Simulation summary

r2SCAN+rVV10 run on MgIn3As3Te in C2/m, (001) surface finished: specific surface energy = 0.3 J m⁻²
DFT (r2SCAN) run on TiNb₁₅Co₁₆Ge₁₂Si₄(101̄0) surface in R3m, rhombohedral, no spin finished: specific surface energy = 2.7 J m⁻²
DFT (r2SCAN) run on ThFeGe₂(010) surface in P2₁/m, monoclinic finished: specific surface energy = 1.0 J m⁻²
r2SCAN+rVV10 run on KNaNi2Rh2AlSi3 in P4mm, (001) surface, no spin finished: specific surface energy = 0.5 J m⁻²
DFT (r2SCAN) run on La₃Th₂Ge₃(101̄0) surface in P6₃/mcm, hexagonal finished: specific surface energy = 0.9 J m⁻²
DFT (r2SCAN) run on Ti₂Co₂GeTe(101) surface in I4̄2d, tetragonal, no spin finished: specific surface energy = 1.9 J m⁻²
DFT (r2SCAN) run on Ra₃GaN₃(101̄2) surface in P6₃/m, hexagonal finished: specific surface energy = 0.4 J m⁻²
DFT (r2SCAN) run on Sr₂La₂Mg₂TaSbO₁₂(11̄1) surface in P1, triclinic finished: specific surface energy = 1.4 J m⁻²
DFT (r2SCAN) run on ScTi₂GeN₂(101̄4) surface in R3̄m, rhombohedral finished: specific surface energy = 1.5 J m⁻²
DFT (r2SCAN) run on Ca₂Bi₂O₇(121) surface in Imma, orthorhombic (remark: may be polar) finished: specific surface energy = 1.0 J m⁻²
r2SCAN+rVV10 run on PdRuIr2Te8 in P21/m, (30-1) surface finished: specific surface energy = 0.8 J m⁻²
r2SCAN+rVV10 run on MgZnBeTe₃(010) surface in Cc, monoclinic finished: specific surface energy = 0.5 J m⁻²
DFT (r2SCAN) run on W2AlB2 in Cmmm, (041) surface finished: specific surface energy = 2.4 J m⁻²
DFT (r2SCAN) run on LiScHf4Zr15O39 in P1, (011) surface (remark: may be polar) finished: specific surface energy = 1.2 J m⁻²
DFT (r2SCAN) run on Ca2YMoO5N in Cmc21, (110) surface finished: specific surface energy = 0.6 J m⁻²
DFT (r2SCAN) run on LaCu3Al2 in Cmmm, (010) surface finished: specific surface energy = 1.4 J m⁻²
DFT (r2SCAN) run on CeZr₆Sn₁₆TcO₄₈(101̄1) surface in P3̄1m, trigonal finished: specific surface energy = 1.2 J m⁻²
DFT (r2SCAN) run on Ta₃AlC(010) surface in Cmcm, orthorhombic finished: specific surface energy = 2.6 J m⁻²
DFT (r2SCAN) run on beta-NaFeO2-type LiGaSe₂(110) surface finished: specific surface energy = 0.5 J m⁻²
DFT (r2SCAN) run on half-Heusler ZrNiSb(111) surface, no spin finished: specific surface energy = 1.2 J m⁻²
DFT (r2SCAN) run on RhPt4 in I4/m, (231) surface finished: specific surface energy = 2.0 J m⁻²
DFT (r2SCAN) run on NiRh2Bi6 in P21/c, (102) surface, no spin finished: specific surface energy = 0.7 J m⁻²
r2SCAN+U+rVV10 run on Cu₃B₂O₆(010) surface in Cmmm, orthorhombic finished: specific surface energy = 0.9 J m⁻²
DFT (r2SCAN) run on WRe₂Fe₂CoP₃(120) surface in Pnma, orthorhombic finished: specific surface energy = 2.2 J m⁻²